Crystal, Symmetry, Case, Functional, Remark, γ_surf [J/m2]
chalcopyrite CuInSe2, I-42d, "(110) surface, 4.1 Å film", MS2, doubtful: it includes the strain energy of another functional's geometry, 0.32
ilmenite magnesium metastannate, -, "(0001) facet, slab thickness = 14.1 Å", rigid-ion Morse (force field), -, 0.98
zinc-blende aluminium arsenide, -, "(110) facet, slab thickness = 10.1 Å", GGA-PBEsol, doubtful: it includes the strain energy of another functional's geometry, 0.82
CoPtSi2, Pmn21, "(100) facet, slab thickness = 10.3 Å", PW91, doubtful: it includes the strain energy of another functional's geometry, 2.04
WMoIn2As2, C2/m, "(100) facet, slab thickness = 14.0 Å", GGA-PBE, doubtful: it includes the strain energy of another functional's geometry, 0.24
LaNiSi2, Cmcm, "(001) facet, slab thickness = 6.1 Å", GGA-PBEsol, -, 1.55
SnGeSTe, R3m, "(11-20) facet, slab thickness = 8.2 Å", GGA-PBE, doubtful: it includes the strain energy of another functional's geometry, 0.16
Ti2GaSi, Pmc21, "(010) surface, 10.2 Å film", GGA-PBE, -, 2.09
GeSb2Se2Te2, R-3m, "(11-20) facet, slab thickness = 8.5 Å", r2SCAN+SOC, doubtful: it includes the strain energy of another functional's geometry, 0.15
GeSiO4, P-421m, "(001) facet, slab thickness = 16.7 Å", r²SCAN, doubtful: it includes the strain energy of another functional's geometry, 2.82
Ti3CN2, P21/m, "(100) facet, slab thickness = 5.2 Å", LDA, doubtful: it includes the strain energy of another functional's geometry, 3.48
CoCuSi2, Pmc21, "(010) facet, slab thickness = 11.5 Å", SevenNet-0 (machine-learned potential), -, 1.37